Computed values

RPBE//rev-vdW-DF2 run on CH₃C(ads) on CoSi₂(110) with Co/Si termination (remark: the same calculation in rev-vdW-DF2 missed its lab check) finished: formation energy relative to CH₄(g) and H₂(g) = 2.20 eV
rev-vdW-DF2 run on CHOH adsorbed on Mo(110) precovered with 5.3 Cl per nm², 1.12 nm² cell (remark: this method missed its lab check on clean surfaces) finished: formation energy referenced to gas-phase CH₄, H₂O and H₂ = 1.40 eV
HSE06 run on substitutional Cl at the O site in a-InGaZnO with In:Ga:Zn = 5:1:6, n-type limit (E_F at the CBM), chemical potentials set by ½Cl₂ and ½O₂, original first shell of the O site: Ga at 1.84 Å, In at 2.06 and 2.16 Å (remark: a learned potential made the glass; not checked against measurements; one site in one model) finished: formation energy at charge +1 = 1.88 eV
RPBE//rev-vdW-DF2 run on adsorbed Al(CH₃CH(CH₂)CH₃)(CH₃) on the Al-terminated (110) facet of Al₃Ta (remark: the same calculation in rev-vdW-DF2 missed its lab check) finished: formation energy (reference species: Al(s), CH₄(g), H₂(g)) = 3.92 eV
optB88-vdW//rev-vdW-DF2 run on Rh(211) with adsorbed CC(CF₃)O (remark: the same calculation in rev-vdW-DF2 missed its lab check) finished: E_f (vs. CH₄(g), H₂O(g), HF(g), H₂(g)) = 4.44 eV
rev-vdW-DF2 run on AlClI₃(ads) on IrAl(110) with Al/Ir termination (remark: this method missed its lab check; a bond is so stretched that an adsorbate may be little more than its pieces; some starts fell apart, so it may be short-lived) finished: ΔE_f [Al(s), HCl(g), HI(g), H₂(g) reference] = -7.26 eV
HSE06 (relaxed in HSE06) run on amorphous gallium zinc oxide (1:5 Ga:Zn) with one O replaced by F, O site, host d(O–Zn) = 1.89, 1.94, 1.96, 2.19 Å, E_F = E_CBM, μ = ½E(F₂) and ½E(O₂) (remark: a learned potential made the glass; not checked against measurements; one site in one model; the ion has left its site, so it's more like an interstitial near a neutral vacancy) finished: formation energy at charge -1 = -0.44 eV
optB88-vdW//rev-vdW-DF2 run on cyclo[C(CHC)CCHCHCCH(O)](ads) on Ru(101̄5) (remark: the same calculation in rev-vdW-DF2 missed its lab check) finished: formation energy referenced to gas-phase CH₄, H₂O and H₂ = 8.27 eV